Calculated properties

[DFT (LDA)] tetragonal Ga2S2Te (I4_1md): mean electron mass = 0.37 electron masses
[DFT-PBEsol] monoclinic Al3Ga2InP6 (Cm), -0.8% strain applied along the [001] axis: mean electron mass = 0.35 electron masses
[DFT (LDA)] BrIn, two-dimensional (2D) nanosheet: mean electron mass = 0.26 electron masses
[DFT-PBEsol] α-MgO4S, (001) in-plane biaxial strain of -0.5%: mean electron mass = 0.50 electron masses
[PBE+D3(BJ)] trigonal ClCu2I (P3m1): mean electron mass = 0.21 electron masses
[PBE+D3(BJ)] hexagonal O2Si (P6_222), (11-20)-plane biaxial strain: +2%, cell clamped out of plane: mean electron mass = 0.52 electron masses [lab value: O2Si (amorphous): electron mass 0.5 m_e (film, tunnelling effective mass, thermally grown thin oxide, Fowler-Nordheim tunnelling)]
[rev-vdW-DF2] WMoSTe3 (Pmc21), +3% biaxial strain in the (001) plane, other dimensions held: mean electron mass = 0.57 electron masses
[GFN1-xTB (tight binding)] alpha-N4Si3, (0001) in-plane biaxial strain of -0.5%: mean electron mass = 0.91 electron masses [lab value: N4Si3 (amorphous): electron mass 0.5 m_e (film, approximate value)]
[DFT-PBE] Sr2PbTiO6 (P4mm), +1% uniaxial strain along [100], other dimensions held: mean electron mass = 0.29 electron masses
[DFT-PBEsol] orthorhombic O4SiZr (Pmn2_1): mean electron mass = 0.83 electron masses
[DFT-PBEsol] BaSrTi2O6 (Imm2), +3.6% biaxial strain in the (010) plane: mean electron mass = 0.94 electron masses
[PBE+D3(BJ)] orthorhombic Mo3S8W (Imm2) (remark: doubtful): mean electron mass = 0.58 electron masses
[GLLB-SC] trigonal Ag3CsO2 (P-3m1): mean electron mass = 1.32 electron masses
[DFT-r2SCAN] β-quartz GeO2 (P6222): mean electron mass = 0.39 electron masses
[SCAN] GaInSeTe, two-dimensional (2D) nanosheet, strained +1.2% along both in-plane axes: mean electron mass = 0.17 electron masses
[GLLB-SC] rhombohedral HgSSeZn (R3m): mean electron mass = 0.08 electron masses
[DFT-PBEsol] TaNb2VO10 (Pm), +2% uniaxial strain along [010]: mean electron mass = 1.93 electron masses
[DFT-PBEsol] ScInO3 (R3c), +0.75% biaxial strain in the (10-10) plane: mean electron mass = 0.39 electron masses
[DFT-PBE] LaTaO4 (P-4m2), on the lattice of LuTaO4: mean electron mass = 0.79 electron masses
[DFT-PBEsol] orthorhombic Bi2O6PbTi (Pmm2): mean electron mass = 0.55 electron masses
[PBE+D3(BJ)] trigonal In8SSe7 (P3m1), +1.5% shear, axes [11-20] and [0001]: mean electron mass = 0.07 electron masses
[DFT-PBEsol] alpha-NaFeO2-type InLiSe2 (R-3m), at the lattice parameters of LiGdSe2: mean electron mass = 0.40 electron masses
[DFT-PBE] tetragonal CuLi2NaSe4Ti (P-42m), (001) in-plane biaxial strain of -3% (remark: doubtful): mean electron mass = 1.27 electron masses
[DFT-r2SCAN] rhombohedral C5Si3Ti2 (R3m) (remark: doubtful): mean electron mass = 0.75 electron masses
[DFT-PBEsol] YSc4GaN6 (Cm): mean electron mass = 0.22 electron masses
[AM05] tetragonal Ba2O6PbZr (P4/mmm) (remark: doubtful: the gap is so narrow that the bands may be inverted): mean electron mass = 0.18 electron masses
[optB88-vdW] Sc2SeTe2, two-dimensional (2D) nanosheet: mean electron mass = 0.56 electron masses
[DFT-r2SCAN] CuGaSiO4 (Cc), +1% biaxial strain in the (001) plane: mean electron mass = 1.07 electron masses
[DFT (LDA)] rhombohedral AlInO6Sc2 (R3), (0001) in-plane biaxial strain of +2%: mean electron mass = 0.44 electron masses
[DFT-PBEsol] orthorhombic Mg2O5Zn3 (Imm2), (001) in-plane biaxial strain of -1.5%: mean electron mass = 0.24 electron masses
[DFT-PBEsol] orthorhombic Al2N4ScY (Pmm2): mean electron mass = 0.34 electron masses
[GLLB-SC] monoclinic Be3CdF8 (C2/m): mean electron mass = 0.73 electron masses